Simulation summary

formula	space group	functional	result
KLiIn2Br8	I-4m2, #119	r2SCAN+rVV10	mean atomic volume 36.2 Å³ per atom
Na3PrCl6	R3, #146	r2SCAN+rVV10 shifted to the HSE06 gap	no(589 nm) 1.68; index of refraction for c-polarized light (589 nm) 1.67